Calculated properties

| Formula | Symmetry | Case | Theory | Remark | Result |
|---|---|---|---|---|---|
| a free-standing (112) film of 2 cation layers cut from anatase (I41/amd) TiO2 | - | bare | r2SCAN+rVV10 | this method missed its lab check; the film left that phase as it relaxed, and what it became depends on the search | interlayer relaxation between cation layers 1 and 2 relative to the bulk (numbered from the surface, averaged over both faces) -19.1 % |
| gaseous SnMe3(GeH3) | - | name: (germyl)trimethyltin | r2SCAN-D4//ωB97X-D3(BJ) | not checked against measurements | vertical ionization energy 8.88 eV; adiabatic ionization energy (AIE) 8.10 eV |
| amorphous In2O3 | - | O atom (neighbours In at 2.16 Å (which has 5 O), In at 2.16 Å (5 O), In at 2.23 Å (5 O), In at 2.28 Å (5 O); 2.29 Å from the defect) at an O vacancy (charge +2; the missing O was bonded to 4 In; nearest metals In at 2.2 Å, In at 2.4 Å, In at 2.4 Å, In at 2.7 Å and In at 4.0 Å), 1 eV broadening, energy scale calibrated to ZnO's measured peak | r2SCAN with a full core hole | not checked against measurements; a learned potential made the glass | O K-edge absorption cross section at the 1st of 2 peaks 1.24 Mb; σ_peak (O K-edge, 2nd of 2 peaks) 0.71 Mb |
| zinc-blende BP | F-43m | Sb on B's site, charge +2 | DFT-PBEsol | from a small supercell, whose images affect the defect strongly | Sb–P distance to the 4 nearest P neighbors 2.34 Å; Sb–P bond-stretching force constant (4 nearest P neighbours) 15.4 eV/Å² |
| polar o-Hf₀.₅Zr₀.₅O₂ with 9.38% of the cations replaced by Cd and 4.69% of the O sites left vacant as compensation | - | zero stress, single Zr₁₅Hf₁₄Cd₃O₆₁ SQS, homogeneous polarization switching via Pbcm, O ions crossing the cation planes | DFT-r2SCAN | not checked against measurements; the polar phase is strongly distorted; a more distorted form of the stress-free polar phase is lower | polarization switching barrier 189.4 meV per formula unit; total energy change on polarization reversal with the dopant configuration frozen 50.9 meV per formula unit; c-axis spontaneous polarization, half the polarization change on switching 72.4 μC/cm² |
| anion fragmentation (InF₂(OH)⁻ → InF₂ + OH⁻, gas phase) | - | - | ωB97M-V//ωB97X-D3(BJ) | not checked against measurements | reaction energy for dissociation at 0 K 3.74 eV |
| Ti–Ge pair (neutral atoms, isolated) | - | lowest state found, referenced to the free atoms | scalar-relativistic PBE0 | not checked against measurements | interaction energy at a separation of 1.2 Å 41.56 eV; interaction energy at a separation of 1.3 Å 26.40 eV; interaction energy at a separation of 1.4 Å 16.75 eV; interaction energy at a separation of 1.5 Å 10.37 eV; interaction energy at a separation of 1.6 Å 5.923 eV; interaction energy at a separation of 1.8 Å 1.138 eV |
| Cs–Bi pair (neutral atoms, isolated) | - | lowest-lying state found, central collision (b = 0), energy in the centre-of-mass frame | scalar-relativistic Hartree-Fock | not checked against measurements; lacks spin-orbit coupling, which matters here | minimum approach distance at an energy of 1 eV 2.883 Å; minimum approach distance at an energy of 3 eV 2.559 Å; minimum approach distance at an energy of 10 eV 2.093 Å; minimum approach distance at an energy of 30 eV 1.738 Å; minimum approach distance at an energy of 100 eV 1.373 Å |
| (101̄1)-oriented, silicon-terminated hexagonal MoSi₂ with an atomic nitrogen overlayer | - | in-plane cell area 1.07 nm² | rev-vdW-DF2 | the surface itself rearranges; lies above a mixture of thinner and denser layers in rev-vdW-DF2 | Φ(θ = 11.2 nm⁻²) 5.35 eV; mean Bader partial charge summed over each adsorbate, at 11.2 adsorbates per square nanometer -2.15 e; Φ(θ = 13.1 nm⁻²) 5.30 eV; mean Bader partial charge summed over each adsorbate, at 13.1 adsorbates per square nanometer -2.12 e |
| AlSb | F-43m | O on Sb's site, charge -1, O relaxed off the site, no free-carrier scattering, 1e20 defects/cm³ | r2SCAN + T-matrix and Boltzmann transport | this method missed its lab check on dopants that give free carriers | average phonon-defect scattering rate at 0.5 THz due to the mass difference only 0.048 ns⁻¹; average phonon-defect scattering rate at 1 THz due to the mass difference only 0.76 ns⁻¹; average phonon-defect scattering rate at 1.5 THz due to the mass difference only 4.5 ns⁻¹; average phonon-defect scattering rate at 2 THz due to the mass difference only 17 ns⁻¹; average phonon-defect scattering rate at 3 THz due to the mass difference only 78 ns⁻¹ |
| Al3Ti | I4/mmm | (112) surface, axes: 3.8 × 3.8 × 8.6 Å | RPBE//rev-vdW-DF2 | not checked against measurements | work function 4.07 eV |
| a-InGaZnO₄ (low density, 4.75 g/cc) | - | Ga atom (bonded to 4 O at 1.82 to 1.90 Å), defect-free quenched configuration #8 | r2SCAN with semicore states | such values missed their lab check; a learned potential made the glass | ⁷¹Ga quadrupolar coupling constant C_Q -20.9 MHz |
| gas-phase reaction MoBr4 → MoBr3 + Br | - | - | a collision-limit estimate on CCSD(T)//PBE0-D3(BJ) | not checked against measurements | log10 of an upper bound on the high-pressure rate constant in s⁻¹ at 200 °C -12.6; log10 of an upper bound on the high-pressure rate constant in s⁻¹ at 300 °C -7.4; log10 of an upper bound on the high-pressure rate constant in s⁻¹ at 400 °C -3.7 |
| Pt_6 on single-layer MoS₂ | - | no chemical reaction with the support | DFT-PBEsol | the same calculation in r2SCAN+rVV10 missed its lab check | energy of the heaped or upright form less the flat-lying form -1.03 eV |
| YNiB₄ | I4/mmm, #139 | r2SCAN-optimized geometry | PBEsol + Boltzmann transport with a constant mean free path | the same calculation in r2SCAN missed its lab check | apparent Hall density at T = 295 K based on the magnitude of the average RH 1.34 ×10²² cm⁻³; 295 K Hall mobility per nm of MFP 2.06 cm2/V·s |
| rearranged form of bare C54-TiSi2(001), after adsorbing 23.0 H per nm² | - | reaction 1/2 H2(g) → H(surface), surface area of 1.57 nm² per cell | r2SCAN+rVV10 | not checked against measurements; a rebuilt layer, which a real surface needn't reach | cumulative average reaction energy up to this coverage, starting from zero -0.14 eV; mean energy change of the reaction on going from 15.3 nm⁻² to this coverage -0.05 eV |
| Ru_6/ZnO(101̄0) (wurtzite, bare surface) | - | most stable configuration found, no reaction with the surface | rev-vdW-DF2 | the same calculation in r2SCAN+rVV10 missed its lab check; rests on an intact structure that is metastable against reacting with the surface | average adatom–adatom binding energy per atom of the cluster, isolated-adatom reference (positive = attractive) 2.61 eV; E_detach (one atom to an isolated adatom) 3.93 eV; E_4 + E_2 − EN (adsorbed clusters, N the total number of atoms) 4.37 eV |
| one Nb atom on suspended single-layer 1H-MoSe₂ containing one Mo vacancy | - | - | r2SCAN+rVV10 | not checked against measurements; the atom falls into the opening, which then holds it; a hop in from further out wasn't calculated; leaving the opening costs more | through-plane migration barrier across the sheet from the landing site 0.00 eV |
| Ca-doped antipolar orthorhombic Pbca HfO₂ with 3.12% Ca on the cation sites and 1.56% charge-compensating O vacancies on the O sites | - | epitaxial constraint: polar phase (111), biaxial strain -3%, orientation of lowest energy for this phase, 1 SQS, Hf₃₁CaO₆₃ | DFT (LDA) | not checked against measurements | total energy relative to the ferroelectric orthorhombic (Pca2_1) film -26.8 meV per formula unit |
| a-In–Ga–Zn–O with cation ratio In:Ga:Zn = 1:3:6 | - | Ga atom (bonded to 4 O; 3.97 Å from the defect) at an O vacancy holding one H (charge -1; as H on metal; the missing O was bonded to 1 Ga and 3 Zn; nearest metals Ga at 1.7 Å, Zn at 2.0 Å, Zn at 2.7 Å, Zn at 3.1 Å and Zn at 3.2 Å) | DFT-r2SCAN | not checked against measurements; a learned potential made the glass; it may ionize in a larger cell; metals trap two of the electrons, and in HSE06 such forms are almost never as stable as charge +1; without the cell's charged background, about 0.2 eV higher per unit of positive charge; with the core hole its sign may differ | initial-state Ga 1s core-level shift (CLS) from the mean Ga binding energy in the defect-free film -0.38 eV; defect-induced initial-state shift in the Ga 1s binding energy of the same atom -0.12 eV |
| beta-Si₃N₄ | - | Si self-interstitial, N↑ − N↓ equivalent to 1 μB at q = -1 and 0 μB at q = -2 | HISS | such barriers missed their lab check, and real ones can be far lower | Eb,n (classical, CC diagram, q = -1 before capture) 0.13 eV |
| Hf-substituted rutile TiO₂ (1 Hf_Ti per 8-f.u. cell) | - | (101) thin film with in-plane lattice fixed to that of RuO₂, P1̄ structure, axes as in undistorted rutile | PBEsol on r2SCAN+rVV10 geometries | not checked against measurements; for one orientation of the dopants | avg. Ti Born effective charge (BEC, aa component) 6.38 e; site-averaged b-axis Born effective charge of titanium 6.07 e; average dynamical effective charge of titanium in the c direction 7.36 e; avg. Hf Born effective charge (BEC, aa component) 6.14 e; site-averaged b-axis Born effective charge of hafnium 5.79 e; average dynamical effective charge of hafnium in the c direction 7.03 e |
| a shorted capacitor of monoclinic (P21/c) ZrO2 (001) between Ru(0001) electrodes | - | 8 cation planes thick, clamped to the polar phase's lattice, twofold axis a along the polar phase's long axis, hcp Ru strained to fit the film, abrupt single-domain model | PBEsol with a finer k-mesh on r2SCAN+rVV10 geometries | the same calculation in HSE06 missed its lab check; the electrode is strained by up to 5.5% | mean electron SBH of the two contacts 0.93 eV; mean Schottky barrier for holes at the two interfaces 2.71 eV |
| hydroxylated α-cristobalite SiO₂(101) (single silanols, 4.9 OH/nm²) | - | C atom (in C4H14N3Sn; bonded to 3 H and N; one of 4 alike) of the adsorbed product of the step O-Sn(NMe2)3* + NH3 → O-Sn(NH2)(NMe2)2* + HNMe2 (earlier: Sn(NMe2)4 binds at O-H and loses NMe2 as HNMe2), surface coverage 0.61 nm⁻² | r2SCAN+rVV10 | the product may have lower forms | C-H bond length (min) 1.09 Å; d_max(C–H) 1.10 Å; d(C–N) 1.46 Å; perpendicular height above the outermost heavy atom of the adsorbate-free substrate 2.2 Å |